First-principles data

Formula & Symmetry & Case & Functional & Remark & Result \\
\hline
amorphous Al2O3 with 7.2 OH per 100 Å² of surface & - & reaction O-H* + MoO2Cl2 → O-MoO2Cl* + HCl at a full inhibitor layer of butyl(dimethylamino)dimethylsilane (bound by SiMe2(nBu)(NMe2) + H* → SiC6H15* + C2H7N; 2.7 per nm²), supercell area of 1.11 nm² & r2SCAN+rVV10 & one patch of a glass that a learned potential made; the slab has a lower form & d(H–Cl) of the reacting pair at the TS 1.38 angstrom; d(Mo–O) of the reacting pair at the TS 2.03 angstrom; d(O–H) of the reacting pair at the TS 1.55 angstrom; d(Mo–Cl) of the reacting pair at the TS 2.74 angstrom \\
wurtzite aluminum nitride & - & molybdenum-for-aluminum substitution, ground-state structure at each charge state q & HSE06 & not checked against measurements & minimum principal component of the elastic dipole tensor, charge state +1, Fermi level at the valence band maximum (positive for expansion) 5.9 eV; second-largest principal value of the elastic dipole tensor Pij at q = +1 with the Fermi level at the valence band edge (positive sign for expansion) 5.9 eV; highest principal component of the elastic dipole tensor, P_max (charge state +1, Fermi level at the valence band maximum, positive for expansion of the host) 8.2 eV \\
non-crystalline In–Ga–Zn oxide with [In]:[Ga]:[Zn] = 2:2:1 & - & O atom (bonded to 3 In; 2.17 Å from the defect) at interstitial H (charge +1; as a hydroxyl; nearest metals Zn at 2.3 Å, In at 2.5 Å, Zn at 2.6 Å, In at 2.6 Å and In at 2.8 Å) & LAK on r2SCAN geometries & such values missed their lab check; a learned potential made the glass & ¹⁷O quadrupolar coupling constant C_Q 4.76 MHz \\
reaction Al(hfac)(CH3)2* → Al(CH3)2* + hfac* on Rh(111) & - & hfac: hexafluoroacetylacetonate & rev-vdW-DF2 & this method puts whole depositions too far uphill; a bond is so stretched that an adsorbate may be little more than its pieces & energy of reaction with all species adsorbed separately 0.95 eV \\
amorphous indium zinc oxide with an atomic In:Zn ratio of 2:1 & - & O atom (bonded to 3 In and 1 Zn at 2.03 to 2.30 Å), non-defective cell, melt-quench realization 1 & r²SCAN & such values missed their lab check; a learned potential made the glass; the sign means little, as η is near 1 & ¹⁷O quadrupolar coupling constant C_Q 3.43 MHz; electric-field-gradient (EFG) asymmetry η 0.95 \\
step in which adsorbed TiBr4 and adsorbed SiI3 react to give adsorbed TiBr3 and adsorbed SiBrI3 on Si-terminated C54-TiSi2(111) & - & - & rev-vdW-DF2 & further bonds break past the saddle & titanium-bromine distance in the activated complex (bond being broken) 2.85 angstrom; r(Br···Si) of the newly forming bond in the transition structure 2.58 angstrom; ν_imag of the transition state (magnitude, slab frozen) 17 1/cm; q_Bader(ads) at the TS -0.82 e; zero-point energy contribution to the forward activation barrier -0.01 eV \\
O vacancy next to 2 N incorporated in place of 2 O near the interface of an amorphous SiO2 film on amorphous InGaZnO4 in model 2 & - & 0.4 angstroms inside the SiO2 (amorphous) from interface 1 & HSE06 & one site in one model & total spin magnetic moment (q = +1) 1 μB; maximum Hirshfeld spin moment on a single atom (N), charge state +1 0.72 μB \\
surface reaction CH3OH(ads) + Br(ads) → CH3O(ads) + HBr(ads) on Mo(111) & - & - & rev-vdW-DF2 & this method missed its lab check & activation barrier with respect to the separately adsorbed reactants 1.51 eV \\
amorphous In-Ga-Zn oxide (In:Ga:Zn = 3:1:2) & - & O atom (bonded to 2 In and 1 Ga; 3.57 Å from the defect) at an O vacancy holding one H (charge +1; as H on metal; the missing O was bonded to 4 In; nearest metals In at 2.0 Å, In at 2.3 Å, In at 2.4 Å, In at 2.4 Å and In at 3.4 Å) & LAK on r2SCAN geometries & such values missed their lab check; a learned potential made the glass; the structure isn't a minimum in HSE06; includes a lasting rearrangement of the glass & ¹⁷O quadrupolar coupling constant C_Q 4.59 MHz \\
gas-phase dissociation TaF4(SMe)⁺ → TaF3(SMe)⁺ + F & - & - & ωB97M-V//ωB97X-D3(BJ) & not checked against measurements & dissociation energy at 0 K 3.64 eV \\
Ca2MgPd2 & Immm, No. 71 & - & r2SCAN with spin–orbit coupling & not checked against measurements & ballistic conductance per unit area across the (111) plane 0.552 ×10¹⁵ S/m²; mean ballistic G/A, averaged over all planes 0.523 ×10¹⁵ S/m² \\
HfZrO4 & Pc & interstitial N, polar orthorhombic phase, Hf and Zr in alternate (001) planes, charge -2, spin 1/2, about C1 symmetry, nucleus: O with 1 Zr at 2.05 Å and 2 Hf at 2.06 to 2.19 Å, 2.44 Å from the atom with the most spin & HSE06 & this charge is never the stable one & p-orbital spin population in the atom's PAW sphere 0.033 electrons \\